Computed values

scheelite-type potassium pertechnetate, +1.6% biaxial strain in the (001) plane, other dimensions held by rSCAN (remark: doubtful) -> harmonic mean of the directional hole effective masses 5.460 m0
C₅FeO₅ [C2/c], at 1.5 GPa by mBEEF (remark: doubtful) -> harmonic mean of the directional hole effective masses 6.241 m0